Simulation summary

- CoAlCl6 (C2, monoclinic): r2SCAN+U+rVV10 energy of formation -1.25 eV/atom